Computed values

the reaction WCl* → W* + Cl* on Si-terminated tetragonal WSi2(112) precovered with 4.8 I per nm², 1.24 nm² cell
functional: r²SCAN+rVV10//rev-vdW-DF2
remark: the same calculation in rev-vdW-DF2 missed its lab check on clean surfaces' barriers; the surface itself rearranges; the layer rearranges into a higher form than its reference, and a lower one may exist; the saddle has no imaginary mode on a rigid slab
reverse activation barrier from the separately adsorbed products: 0.34 eV

amorphous HfO2 with 6.7 OH per nm², reaction O-Hf(C5H5)(NMe2)2* + H2O → O-Hf(C5H5)(NMe2)(OH)* + HNMe2 (co-reactant's ligand exchange; following O-H* + HfCp(NMe2)3 → O-Hf(C5H5)(NMe2)2* + HNMe2; the grafted Hf is bonded to one O and one OH of the surface), 1.19 nm² cell
functional: RPBE//r²SCAN+rVV10
remark: not checked against measurements; one patch of a glass that a learned potential made
adsorption energy before reaction (negative if bound): -0.27 eV
reaction energy (from the separated reactants to the separated products): -1.64 eV
reaction energy (from the separated reactants to the adsorbed products, before desorption): -1.32 eV
desorption energy of the gaseous product: -0.32 eV

zincblende GaP in No. 216, native Ga interstitial, net spin 1 μB at charge 0 and 0 μB at charge -1
functional: HISS
remark: one charge is never the lowest (negative U); such values missed their lab check
vertical emission energy if radiative (electron capture at charge 0): 0.27 eV
vertical photoionization energy (electron release from charge -1): 0.88 eV
vertical emission energy if radiative (hole capture at charge -1): 1.66 eV
vertical photoionization energy (hole release from charge 0): 2.27 eV

protonolysis reaction WH₃Cl₃(g) + H₂(g) → WH₄Cl₂(g) + HCl(g)
functional: transition-state theory with Eckart tunneling on PW6B95-D3(BJ)//ωB97X-D3(BJ)
remark: the same calculation in ωB97M-V missed its lab check on rates; a lower saddle may exist
log10 of the rate constant in cm³ molecule⁻¹ s⁻¹ (100 °C, high-pressure limit): -29.7
log10 of the rate constant in cm³ molecule⁻¹ s⁻¹ (200 °C, high-pressure limit): -25.9
log10 of the rate constant in cm³ molecule⁻¹ s⁻¹ (300 °C, high-pressure limit): -23.4
log10 of the rate constant in cm³ molecule⁻¹ s⁻¹ (400 °C, high-pressure limit): -21.6

dissociation of adsorbed Si₂H₆ into adsorbed SiH₃SiH₂ and H on F-precovered Mo(321) (10.8 F atoms per nm²), 1.11 nm² cell
functional: RPBE//rev-vdW-DF2
remark: an adsorbate has partly split; an adsorbed state may be short-lived; it may split as it lands; the saddle is mainly another motion than the bond's breaking; the reactant is unbound in this method, so this means little
activation barrier from the adsorbed reactant: 0.09 eV

Ge(111) with a full top-site Cl termination (one Cl per top Ge atom) after adsorbing 6.4 Cl per nm², 1.25 nm² cell
functional: r²SCAN+rVV10
remark: a rebuilt layer, which a real surface needn't reach; from a provisional projection
mean ICOHP of the intact back bonds to Ge before the modification (surface Ge bonded to 1 Cl of the added atoms): -5.25 eV
mean ICOHP of the intact back bonds to Ge after the modification (surface Ge bonded to 1 Cl of the added atoms): -4.78 eV

bare MgO(100) surface, ligand transfer O* + SOBr2 → O-SOBr* + Br*, which hands Br to a top Mg atom (originally bonded to 5 O), 1.41 nm² cell
functional: transition-state theory on ωB97M-V//r²SCAN+rVV10
remark: not checked against measurements; the ligand ends on another atom
log10 of the rate constant of crossing the barrier in s⁻¹ (from the adsorbed state, 150 °C): 7.5
log10 of the rate constant of crossing the barrier in s⁻¹ (from the adsorbed state, 250 °C): 8.4
log10 of the rate constant of crossing the barrier in s⁻¹ (from the adsorbed state, 350 °C): 9.1

H_i point defect near the interface of a-Y₂O₃ on a-SiO₂, 1.3 Å into the amorphous SiO2 from interface 1, bonded to 1 O at charge +1, bonded to 1 Si at charge -1
functional: hybrid DFT (HSE06)
remark: one site in one model; a metastable level; includes a wider rearrangement of the stack; not converged with the cell's size; this method missed its lab check; includes rebonding
vertical level above valence band of amorphous Y2O3 (charge 0 to -1): 5.33 eV
relaxation energy after the vertical transition (charge 0 to -1): 4.57 eV
mass-weighted displacement ΔQ between the charge states (0/-1): 17.2 amu^½ Å

Rh2 adsorbed on clean wurtzite ZnO(10-10), lowest form found, unreacted with the surface
functional: DFT (PBEsol)
remark: the same calculation in r2SCAN+rVV10 missed its lab check; the intact adatom is only metastable; rests on an intact structure that is metastable against reacting with the surface
binding energy per atom against isolated adatoms (positive if bound): 0.89 eV
energy to detach one atom as an isolated adatom: 1.78 eV

BiSbTe₃ in No. 10, Ge replacing Bi, an ordered alloy, with the pure elements as reservoirs
functional: r²SCAN+rVV10 with HSE06 band edges
remark: an unsure finite-size correction; not checked against measurements
formation energy with Fermi level in mid gap: 0.48 eV
most stable charge with Fermi level in mid gap: -1 e

protonolysis reaction Al(CH₃)₂Cl(g) + H₂O₂(g) → Al(CH₃)(OOH)Cl(g) + CH₄(g)
functional: CCSD(T)//ωB97X-D3(BJ)
reaction enthalpy at 298 K: -156.4 kJ/mol

single rhodium atom on the (100) face of nickel
functional: r²SCAN+rVV10
remark: this method missed its lab check on metal adatoms
adsorption energy from the free atom (negative if bound): -5.002 eV

Ti(NMe2)4 adsorbed on bare β-Si3N4(0001), coverage 0.67 per nm², intact
functional: HSE06-D3//r²SCAN+rVV10
remark: not checked against measurements; the surface is metastable, as it has a lower form; at best metastable, as a reacted form is lower in r2SCAN+rVV10
adsorption energy (negative if bound): -6.16 eV

elementary step Cu(CF₃C(O)CC(CF₃)O)* → Cu* + CF₃C(O)CC(CF₃)O* on θ-CuAl₂(101) with Al/Cu termination
functional: RPBE//rev-vdW-DF2
remark: this method puts whole depositions too far uphill
reaction energy (each species adsorbed separately): 0.18 eV

SnSSe (S-Sn-Se from the top) on SnS₂ in the AbC CbA stacking, sites lettered from the bottom, anions in capitals, strained to a common lattice
functional: HSE06-D3(BJ) on r²SCAN+rVV10 geometries
remark: not checked against measurements
electrostatic potential step (vacuum above minus below): -343.6 mV

CSi in No. 216, in uniaxial strain normal to (100), lateral lattice held
functional: HSE06 on r²SCAN geometries
remark: past the first instability in r2SCAN; on a coarse k-mesh that may miss the band edges
band gap (at r2SCAN's highest stress): 0.14 eV